First-principles data

* beta-Ga2O3 [C2/m], Li substitutional on Ga complexed with an Al substitutional on Ga, charge -1, spin 1/2, on the Ga site with 4 O at a mean 1.84 Å and the Ga site with 6 O at a mean 2.00 Å, about C1 symmetry, nucleus: O with 2 Ga at 1.78 to 1.84 Å and 1 Li at 1.83 Å, 2.94 Å from the atom with the most spin: HSE06 net p spin on the atom (in its PAW sphere) 0.016 electrons
* c-BN, B-on-N antisite, charge +1, spin 1/2, about Cs symmetry, nucleus: N with 4 B at 1.55 to 1.57 Å, 2.54 Å from the atom with the most spin, mean of 2 alike: HSE06 (remark: the ground state is unsure) net p spin on the atom (in its PAW sphere) 0.029 electrons
* tetragonal TiSrO3, Os substitutional on Ti, charge +3, spin 1/2, about C1 symmetry, nucleus: O with 1 Os at 1.89 Å, 1 Ti at 2.12 Å and 2 Sr at 2.76 to 2.82 Å, 1.89 Å from the atom with the most spin, mean of 2 alike: HSE06 (remark: some of the distortion may be the host's own) net p spin on the atom (in its PAW sphere) 0.072 electrons
* C-type Y2O3, O self-interstitial complexed with the H interstitial, charge 0, spin 1/2, about C1 symmetry, nucleus: O with 1 O at 2.23 Å and 4 Y at 2.25 to 2.47 Å, part of the defect and with the most spin: HSE06 (remark: this charge is never the stable one) net p spin on the atom (in its PAW sphere) 0.513 electrons
* 2H-AlN, Ti substitutional on Al, charge -1, spin 1, about C3v symmetry, nucleus: N with 3 Al at 1.83 to 1.85 Å and 1 Ti at 2.07 Å, 2.07 Å from the atom with the most spin, mean of 3 alike: HSE06 net p spin on the atom (in its PAW sphere) 0.002 electrons
* sinoite (Si2N2O), F substitutional on O complexed with an Al substitutional on Si, charge -1, spin 1/2, about C1 symmetry, nucleus: N with 2 Si at 1.69 to 1.70 Å and 1 Al at 1.87 Å, 3.72 Å from the atom with the most spin: HSE06 (remark: this charge is never the stable one) net p spin on the atom (in its PAW sphere) 0.018 electrons
* quartz (SiO2) [P3_221], S substitutional on O complexed with a Ga substitutional on Si, charge +2, spin 1/2, about C1 symmetry, nucleus: O with 1 Si at 1.62 Å and 1 Ga at 1.75 Å, 2.78 Å from the atom with the most spin: HSE06 net p spin on the atom (in its PAW sphere) 0.030 electrons
* bixbyite In2O3 [Ia-3], Ga on In's site next to interstitial F, charge 0, spin 1/2, on the In site with 6 O at a mean 2.18 Å, about C1 symmetry, nucleus: O with 1 Ga at 2.12 Å and 3 In at 2.16 to 2.21 Å, 2.49 Å from the atom with the most spin: HSE06 net p spin on the atom (in its PAW sphere) 0.090 electrons
* HfZrO4 [Pc], Sc on Hf's site, polar orthorhombic phase, Hf and Zr in alternate (001) planes, charge 0, spin 1/2, about C1 symmetry, nucleus: O with 2 Hf at 2.03 to 2.22 Å and 1 Zr at 2.16 Å, 2.58 Å from the atom with the most spin: HSE06 (remark: a lower, rearranged state exists) net p spin on the atom (in its PAW sphere) 0.076 electrons
* alpha-Al2O3 [R-3c], Cu interstitial complexed with a La substitutional on Al, charge 0, spin 1/2, about C1 symmetry, nucleus: O with 4 Al at 1.85 to 1.99 Å, 2.4 Å from the atom with the most spin: HSE06 (remark: this charge is never the stable one) net p spin on the atom (in its PAW sphere) 0.035 electrons
* baddeleyite-type HfO2, Sc substitutional on Hf complexed with an Al substitutional on Hf, charge -1, spin 1/2, about C1 symmetry, nucleus: O with 1 Al at 1.87 Å, 1 Hf at 2.12 Å and 1 Sc at 2.76 Å, with the most spin: HSE06 (remark: this charge is never the stable one) net p spin on the atom (in its PAW sphere) 0.521 electrons
* rutile GeO2 [P42/mnm], Al on Ge's site next to Al on Ge's site, charge 0, spin 1, about Cs symmetry, nucleus: O with 1 Al at 1.98 Å and 2 Ge at 1.98 to 2.04 Å, 2.86 Å from the atom with the most spin: HSE06 net p spin on the atom (in its PAW sphere) 0.668 electrons
* rutile TiO2 [P42/mnm], Ag on Ti's site, charge -2, spin 1/2, about C2h symmetry, nucleus: O with 2 Ti at 1.85 Å and 1 Ag at 2.12 Å, 2.12 Å from the atom with the most spin, mean of 2 alike: HSE06 net p spin on the atom (in its PAW sphere) 0.037 electrons
* hexagonal La2O3 [P-3m1], La vacancy complexed with a Ge substitutional on La, charge -1, spin 1/2, about C1 symmetry, nucleus: O with 4 La at 2.37 to 2.48 Å, 2.78 Å from the atom with the most spin: HSE06 (remark: this charge is never the stable one) net p spin on the atom (in its PAW sphere) 0.049 electrons
* MgO [Fm-3m], Sc substitutional on Mg complexed with an Al substitutional on Mg, charge +1, spin 1/2, about C2v symmetry, nucleus: O with 1 Al at 1.96 Å and 5 Mg at 2.10 to 2.23 Å, 4.62 Å from the atom with the most spin, mean of 2 alike: HSE06 net p spin on the atom (in its PAW sphere) 0.001 electrons
* tetragonal rutile SnO2, vanadium substitutional on Sn, charge 0, spin 1/2, about D2h symmetry, nucleus: O with 1 V at 1.95 Å and 2 Sn at 2.10 Å, 1.95 Å from the atom with the most spin, mean of 2 alike: HSE06 net p spin on the atom (in its PAW sphere) -0.021 electrons
* wurtzite GaN [P63mc], Fe on Ga's site next to Li on Ga's site, charge 0, spin 5/2, about C1 symmetry, nucleus: N with 1 Fe at 1.85 Å, 2 Ga at 1.95 to 1.96 Å and 1 Li at 2.15 Å, 1.85 Å from the atom with the most spin: HSE06 (remark: the ground state is unsure; may be spin-contaminated) net p spin on the atom (in its PAW sphere) -0.227 electrons
* monoclinic ZrO2 [P2_1/c], vanadium substitutional on Zr, charge -2, spin 3/2, about C1 symmetry, nucleus: O with 3 Zr at 2.08 to 2.15 Å, 2.71 Å from the atom with the most spin: HSE06 net p spin on the atom (in its PAW sphere) 0.010 electrons
* hafnon (HfSiO4), La substitutional on Hf complexed with a La substitutional on Hf, charge 0, spin 1, about C1 symmetry, nucleus: O with 1 Si at 1.65 Å and 1 Hf at 2.09 Å, with the most spin: HSE06 (remark: the defect's images may have set the spin's place) net p spin on the atom (in its PAW sphere) 0.484 electrons
* beta-Si3N4 [P63/m], Hg on Si's site, charge 0, spin 1, about Cs symmetry, nucleus: N with 2 Si at 1.71 Å and 1 Hg at 2.16 Å, 3.15 Å from the atom with the most spin: HSE06 net p spin on the atom (in its PAW sphere) 0.381 electrons
* wurtzite ZnO [P6_3mc], N substitutional on O complexed with an Ag substitutional on Zn, charge +2, spin 1, about Cs symmetry, nucleus: O with 3 Zn at 1.92 to 1.94 Å and 1 Ag at 2.25 Å, 3.24 Å from the atom with the most spin, mean of 2 alike: HSE06 net p spin on the atom (in its PAW sphere) 0.028 electrons